## AuAg4, (001) film, about 10 Å thick ({100} on the underlying cubic axes), with Pd for the outermost Ag
PBEsol results
avg. NN distance r<sub>NN</sub>: 2.787 Å
thickness excluding van der Waals radii: 7.892 Å
nearest-neighbour distance from a substitution site to the rest of the slab: 2.770 Å

## Sc<sub>4</sub>IrCo<sub>2</sub> in R-3m, (10-11) face, t<sub>film</sub> = 11.2 Å
r2SCAN results
avg. NN distance r<sub>NN</sub>: 2.572 Å
film thickness t from the outermost nuclear positions: 10.39 Å
closest atom–atom distance: 2.388 Å

## Au<sub>5</sub>BiS<sub>4</sub> in P-1, (100) face, t<sub>film</sub> = 12.1 Å
r2SCAN results
avg. NN distance r<sub>NN</sub>: 2.348 Å
film thickness t from the outermost nuclear positions: 12.15 Å
closest atom–atom distance: 2.274 Å

## PuOCl in P4/nmm, (100) face, t<sub>film</sub> = 3.9 Å
PBEsol results
avg. NN distance r<sub>NN</sub>: 2.402 Å
film thickness t from the outermost nuclear positions: 3.069 Å
closest atom–atom distance: 2.182 Å

## Y2TeSe in P63/mmc, (11-20) surface, 4.1 Å film
PBEsol results
avg. NN distance r<sub>NN</sub>: 2.805 Å
film thickness t from the outermost nuclear positions: 3.287 Å
closest atom–atom distance: 2.745 Å

## HfZrCS in R3m, (11-20) face, t<sub>film</sub> = 8.4 Å
r2SCAN results
avg. NN distance r<sub>NN</sub>: 2.282 Å
film thickness t from the outermost nuclear positions: 7.284 Å
closest atom–atom distance: 2.137 Å

## Au4Cu4In in I4/m, (100) surface, 16.1 Å film
r2SCAN results
avg. NN distance r<sub>NN</sub>: 2.573 Å
film thickness t from the outermost nuclear positions: 14.82 Å
closest atom–atom distance: 2.488 Å

## Ba<sub>3</sub>Mg<sub>2</sub>As<sub>4</sub> in C2/m, (010) face, t<sub>film</sub> = 4.5 Å
r2SCAN results
avg. NN distance r<sub>NN</sub>: 2.740 Å
film thickness t from the outermost nuclear positions: 3.016 Å
closest atom–atom distance: 2.405 Å

## IrNiCu<sub>2</sub> in P4mm, (110) face, t<sub>film</sub> = 5.5 Å
r2SCAN results
avg. NN distance r<sub>NN</sub>: 2.461 Å
film thickness t from the outermost nuclear positions: 3.633 Å
closest atom–atom distance: 2.431 Å

## K2OsO2Cl4 in I4/mmm, (101) surface, 10.8 Å film
HSE06 results
avg. NN distance r<sub>NN</sub>: 2.282 Å
film thickness t from the outermost nuclear positions: 8.596 Å
closest atom–atom distance: 1.720 Å

## Co2NiAg in I4/mmm, (100) surface, 5.4 Å film
PBEsol results
avg. NN distance r<sub>NN</sub>: 2.491 Å
film thickness t from the outermost nuclear positions: 3.938 Å
closest atom–atom distance: 2.437 Å

## TiIr<sub>2</sub> in Cmmm, (010) face, t<sub>film</sub> = 11.8 Å
r2SCAN results
avg. NN distance r<sub>NN</sub>: 2.665 Å
film thickness t from the outermost nuclear positions: 9.787 Å
closest atom–atom distance: 2.634 Å

## CdSnBi<sub>2</sub> in I-42d, (110) face, t<sub>film</sub> = 9.5 Å
r2SCAN results
avg. NN distance r<sub>NN</sub>: 2.889 Å
film thickness t from the outermost nuclear positions: 8.128 Å
closest atom–atom distance: 2.837 Å

## Nb, (001) surface slab, thickness of about 14 Å, with substitution of the outermost Nb by Ti
PBEsol results
avg. NN distance r<sub>NN</sub>: 2.701 Å
thickness excluding van der Waals radii: 11.57 Å
nearest-neighbour distance from a substitution site to the rest of the slab: 2.655 Å

## MgHfZn2 in Fm-3m, (110) surface, 4.6 Å film
r2SCAN results
avg. NN distance r<sub>NN</sub>: 2.745 Å
film thickness t from the outermost nuclear positions: 3.003 Å
closest atom–atom distance: 2.632 Å

## InGa<sub>4</sub>Bi in P6/mmm, (11-20) face, t<sub>film</sub> = 7.1 Å
PBEsol results
avg. NN distance r<sub>NN</sub>: 2.855 Å
film thickness t from the outermost nuclear positions: 4.976 Å
closest atom–atom distance: 2.685 Å

## IrNi3Se8 in P-3m1, sheet, 2 layers
r2SCAN+D3(BJ) results
avg. NN distance r<sub>NN</sub>: 2.384 Å
thickness excluding van der Waals radii: 7.534 Å
average layer-to-layer distance: 5.008 Å

## TiVMoCo in F-43m, (110) face, t<sub>film</sub> = 8.4 Å
r2SCAN results
avg. NN distance r<sub>NN</sub>: 2.468 Å
film thickness t from the outermost nuclear positions: 6.479 Å
closest atom–atom distance: 2.379 Å

## PtAs in P63/mmc, (10-10) surface, 10.1 Å film
r2SCAN results
avg. NN distance r<sub>NN</sub>: 2.568 Å
film thickness t from the outermost nuclear positions: 8.605 Å
closest atom–atom distance: 2.549 Å

## Y2IrNiAl in Imm2, (100) surface, 4.1 Å film
r2SCAN results
avg. NN distance r<sub>NN</sub>: 2.508 Å
film thickness t from the outermost nuclear positions: 2.707 Å
closest atom–atom distance: 2.303 Å

## Ti2InN in P63/mmc, (11-20) surface, 6.1 Å film
r2SCAN results
avg. NN distance r<sub>NN</sub>: 2.223 Å
film thickness t from the outermost nuclear positions: 4.694 Å
closest atom–atom distance: 1.938 Å

## K<sub>2</sub>LaReN<sub>4</sub> in I-4, (100) face, t<sub>film</sub> = 6.1 Å
r2SCAN results
avg. NN distance r<sub>NN</sub>: 2.124 Å
film thickness t from the outermost nuclear positions: 6.028 Å
closest atom–atom distance: 1.803 Å

## ScGa<sub>2</sub>AlO<sub>6</sub> in C2/c, (001) face, t<sub>film</sub> = 10.3 Å
HSE06 results
avg. NN distance r<sub>NN</sub>: 1.827 Å
film thickness t from the outermost nuclear positions: 9.404 Å
closest atom–atom distance: 1.739 Å

## CoAg<sub>3</sub>Cu<sub>2</sub> in C2/m, (100) face, t<sub>film</sub> = 16.4 Å
PBEsol results
avg. NN distance r<sub>NN</sub>: 2.558 Å
film thickness t from the outermost nuclear positions: 15.07 Å
closest atom–atom distance: 2.449 Å